{"compound": "monoclinic HfO2", "space_group": "P2_1/c, no. 14", "system": "B_i, total magnetic moment 1 μB for q = -2 and 0 μB for q = -3, metastable configuration at q = -2", "method": "HSE06", "remark": "one charge is never the lowest (negative U)", "ε(3-/2-) − E_v [eV]": 4.51, "E_c − ε(3-/2-) [eV]": 1.21}
{"compound": "GaN", "system": "nearest-neighbor Cd_Ga–V_N pair, net magnetization 0 μB (q = +2), 1 μB (q = +1)", "method": "HSE06", "remark": "one charge is never the lowest (negative U)", "ε(1+/2+) − E_v [eV]": 0.68, "E_c − ε(1+/2+) [eV]": 2.54}
{"compound": "MgO", "system": "F_i", "method": "HSE06", "remark": "a lower state may be missing; the guest may have taken a host atom's site; the host's gap may be too narrow; this method missed its lab check", "ε(1-/1+) − E_v [eV]": 3.01, "E_c − ε(1-/1+) [eV]": 3.52}
{"compound": "an extra Mg atom in organosilicate glass (SiCOH) with one methyl group to each Si", "system": "mean over cells' lowest sites", "method": "r2SCAN+rVV10 on r2SCAN geometries", "remark": "not checked against measurements; the glass is a bond-switching model", "ε(0/2+) − E_v [eV]": 3.09}
{"compound": "CdI2-type HfS2", "system": "Sc_Hf", "method": "HSE06 + a hydrogenic model with r2SCAN's band mass", "remark": "less sure for a partly filled d or f shell; not checked against measurements", "ε(1-/0) − E_v [eV]": 0.03, "E_c − ε(1-/0) [eV]": 1.80}
{"compound": "ZrHfO4", "space_group": "Pc, no. 7", "system": "W_Hf, net magnetization 2 μB (q = 0), 3 μB (q = -1)", "method": "DD-r2SCAN", "ε(1-/0) − E_v [eV]": 5.07, "E_c − ε(1-/0) [eV]": 1.26}
{"compound": "copper interstitial in amorphous Al2SiO5", "system": "lowest-energy site per supercell, averaged over supercells", "method": "r2SCAN+rVV10 on r2SCAN geometries", "remark": "not checked against measurements; a learned potential made the glass", "ε(1+/2+) − E_v [eV]": 0.68, "ε(1-/1+) − E_v [eV]": 3.36}
{"compound": "4H-SiC", "system": "W_i, lowest formation energy configuration for each q", "method": "DD-r2SCAN", "remark": "not checked against measurements", "ε(1+/2+) − E_v [eV]": 1.25, "rate of change with pressure of E_T − E_V for the (+2/+1) level [meV/GPa]": -2, "pressure coefficient of the (+2/+1) transition level relative to the conduction band, as depth below the CBM [meV/GPa]": 5}
{"compound": "cubic Y2O3", "space_group": "Ia-3, no. 206", "system": "Ba_Y, Wyckoff 8a site, 6-fold coordinated by O, mean neighbour distance 2.28 Å", "method": "DD-RSH-CAM", "remark": "a charge may not be stable; the host's gap may be too wide; this method missed its lab check", "ε(0/1+) − E_v [eV]": 1.81, "E_c − ε(0/1+) [eV]": 5.27, "ε(1-/0) − E_v [eV]": 1.98, "E_c − ε(1-/0) [eV]": 5.10}
{"compound": "low quartz (SiO2)", "system": "V_O, total magnetic moment 1 μB for q = +1 and 0 μB for q = 0, metastable configuration at q = +1", "method": "HSE06", "remark": "one charge is never the lowest (negative U)", "ε(0/1+) − E_v [eV]": 1.53, "E_c − ε(0/1+) [eV]": 6.30}
{"compound": "GaAs", "system": "nearest-neighbor As_Ga–V_Ga pair, lowest formation energy configuration for each q", "method": "DD-r2SCAN", "ε(1-/0) − E_v [eV]": 0.33, "rate of change with pressure of E_T − E_V for the (0/-1) level [meV/GPa]": -10, "pressure coefficient of the (0/-1) transition level relative to the conduction band, as depth below the CBM [meV/GPa]": 124}
{"compound": "zincblende BP", "space_group": "F-43m, no. 216", "system": "Sn_B", "method": "DD-RSH-CAM + a hydrogenic model with r2SCAN's band mass", "remark": "this method missed its lab check", "ε(0/1+) − E_v [eV]": 1.90, "E_c − ε(0/1+) [eV]": 0.06}
{"compound": "α-Al2O3", "system": "W_i", "method": "G0W0@r2SCAN + r2SCAN relaxation energies", "remark": "a lower state may be missing; spin-orbit coupling matters here, and is left out; less sure for a partly filled d or f shell; the host's gap may be too narrow; not converged with the cell's size; not checked against measurements", "ε(0/1+) − E_v [eV]": 7.04, "ε(2-/0) − E_v [eV]": 8.12}
{"compound": "molybdenum interstitial embedded in the layer of an unsupported 2H-MoTe2 monolayer", "method": "rev-vdW-DF2", "remark": "such values missed their lab check", "ε(1-/0) − E_v [eV]": 1.12, "E_c − ε(1-/0) [eV]": -0.01, "position of the 0/-1 defect transition level relative to E_vac [eV]": -3.96, "ε(2-/1-) − E_v [eV]": 1.71, "E_c − ε(2-/1-) [eV]": -0.60, "position of the -1/-2 defect transition level relative to E_vac [eV]": -3.37}
{"compound": "ruthenium interstitial in amorphous La2Si2O7", "system": "lowest-energy site per supercell, averaged over supercells", "method": "PBEsol on r2SCAN geometries", "remark": "not checked against measurements; a learned potential made the glass; this method may prefer other sites", "ε(0/1+) − E_v [eV]": 2.47, "ε(1-/0) − E_v [eV]": 3.18}
{"compound": "beta-Ga2O3", "system": "Ta_Ga, lowest formation energy configuration for each q", "method": "HSE06", "remark": "not checked against measurements", "ε(1+/2+) − E_v [eV]": 3.85, "rate of change with pressure of E_T − E_V for the (+2/+1) level [meV/GPa]": 2, "pressure coefficient of the (+2/+1) transition level relative to the conduction band, as depth below the CBM [meV/GPa]": 44}
{"compound": "an extra Na atom in amorphous SiO2 of low density", "system": "mean over cells' lowest sites", "method": "PBEsol on r2SCAN geometries", "remark": "not checked against measurements; the glass is a bond-switching model; charge or spin leaves the guest in some cells", "ε(0/1+) − E_v [eV]": 5.14}
{"compound": "WO3", "space_group": "P21/c", "system": "Sb on W's site", "method": "DD-RSH-CAM", "remark": "this method missed its lab check", "ε(1-/0) − E_v [eV]": 1.81, "E_c − ε(1-/0) [eV]": 2.08, "ε(2-/1-) − E_v [eV]": 3.22, "E_c − ε(2-/1-) [eV]": 0.67}
{"compound": "rhombohedral LaAlO3", "space_group": "R-3c", "system": "vacancy of O, in its lowest form at each charge", "method": "DD-r2SCAN", "remark": "not checked against measurements", "ε(0/1+) − E_v [eV]": 4.48}
{"compound": "paratellurite (TeO2)", "system": "Ta_Te", "method": "G0W0@r2SCAN + r2SCAN relaxation energies", "remark": "spin-orbit coupling matters here, and is left out; less sure for a partly filled d or f shell; the host's gap may be too narrow; not converged with the cell's size; not checked against measurements", "ε(1-/1+) − E_v [eV]": 2.75}
{"compound": "ruthenium interstitial in amorphous Ta2O5", "system": "lowest-energy site per supercell, averaged over supercells", "method": "HSE06 on r2SCAN geometries", "remark": "not checked against measurements; a learned potential made the glass; charge or spin leaves the guest in some cells", "ε(1-/0) − E_v [eV]": 4.49}
{"compound": "O on As's site in free-standing monolayer arsenene (buckled honeycomb)", "method": "HSE06", "remark": "a charge is only barely stable; such values missed their lab check", "ε(0/1+) − E_v [eV]": 0.06, "E_c − ε(0/1+) [eV]": 2.22, "position of the +1/0 defect transition level relative to E_vac [eV]": -5.80}
{"compound": "vacancy of N in free-standing monolayer ZrNCl (β)", "method": "HSE06", "remark": "such values missed their lab check", "ε(1+/2+) − E_v [eV]": 0.79, "E_c − ε(1+/2+) [eV]": 2.10, "position of the +2/+1 defect transition level relative to E_vac [eV]": -6.63}
{"compound": "β-Si3N4", "system": "Sc_Si, net magnetization 1 μB (q = 0), 0 μB (q = -1)", "method": "DD-r2SCAN", "ε(1-/0) − E_v [eV]": 1.14, "E_c − ε(1-/0) [eV]": 5.81}
{"compound": "wurtzite AlN", "space_group": "P63mc", "system": "Mn on Al's site, in its lowest form at each charge", "method": "DD-r2SCAN", "remark": "not checked against measurements", "ε(1-/0) − E_v [eV]": 2.70, "rate of change with pressure of E_T − E_V for the (0/-1) level [meV/GPa]": 22, "pressure coefficient of the (0/-1) transition level relative to the conduction band, as depth below the CBM [meV/GPa]": 22, "experiment": "AlN (P63mc): defect level above the valence band = 2.6 eV (for Mn, deep acceptor, photoionization absorption bands)"}
{"compound": "bismuth atom replacing selenium in a free-standing 1T-PtSe2 monolayer", "method": "dielectric-dependent range-separated hybrid r2SCAN", "remark": "such values missed their lab check", "ε(0/1+) − E_v [eV]": 0.51, "E_c − ε(0/1+) [eV]": 1.96, "position of the +1/0 defect transition level relative to E_vac [eV]": -5.93, "ε(1-/0) − E_v [eV]": 1.25, "E_c − ε(1-/0) [eV]": 1.22, "position of the 0/-1 defect transition level relative to E_vac [eV]": -5.19}
{"compound": "Ti adatom on the S side of free-standing monolayer Janus 2H-MoSSe", "method": "rev-vdW-DF2", "remark": "such values missed their lab check", "ε(1+/2+) − E_v [eV]": 0.07, "E_c − ε(1+/2+) [eV]": 1.54, "position of the +2/+1 defect transition level relative to E_vac [eV]": -5.79, "ε(0/1+) − E_v [eV]": 0.22, "E_c − ε(0/1+) [eV]": 1.40, "position of the +1/0 defect transition level relative to E_vac [eV]": -5.65}
{"compound": "2H-MoS2", "system": "B_Mo", "method": "DD-RSH-CAM", "remark": "this method missed its lab check", "ε(1-/0) − E_v [eV]": 0.33, "E_c − ε(1-/0) [eV]": 1.13, "ε(2-/1-) − E_v [eV]": 1.03, "E_c − ε(2-/1-) [eV]": 0.43}
{"compound": "romarchite (SnO)", "system": "Si_Sn", "method": "HSE06", "remark": "an unsure finite-size correction; a less sure level; a charge may not be stable; this method missed its lab check", "ε(1+/2+) − E_v [eV]": 0.19, "E_c − ε(1+/2+) [eV]": 0.16, "ε(0/1+) − E_v [eV]": 0.24, "E_c − ε(0/1+) [eV]": 0.11}
{"compound": "interstitial O in amorphous In-Ga-Zn oxide (In:Ga:Zn = 3:2:1)", "system": "at a site where it rests at charge 0 as a peroxide ion, with O bonded to In at 2.10 Å, In at 2.12 Å, and O bonded to Zn at 2.18 Å, In at 2.21 Å", "method": "HSE06", "remark": "a learned potential made the glass; not checked against measurements, and a related check on crystals missed; one site in one model", "ε(2-/0) − E_v [eV]": 1.36}
{"compound": "Ge", "system": "Cu_Ge", "method": "DD-RSH-CAM + a hydrogenic model with r2SCAN's band mass", "remark": "an unsure finite-size correction; spin-orbit coupling matters here, and is left out; less sure for a partly filled d or f shell; this method missed its lab check", "ε(1-/0) − E_v [eV]": 0.01, "E_c − ε(1-/0) [eV]": 0.70, "experiment": "Ge (Fd-3m): defect level above the valence band = 0.041 eV (for Cu, acceptor), defect level below the conduction band = 0.26 eV (for Cu, acceptor)"}
{"compound": "added Ir atom in organosilicate glass (SiCOH), methyl-to-silicon ratio 2:3", "system": "lowest-energy site per supercell, averaged over supercells", "method": "r2SCAN+rVV10 on r2SCAN geometries", "remark": "not checked against measurements; the glass is a bond-switching model; inside a band", "ε(1+/2+) − E_v [eV]": -0.44}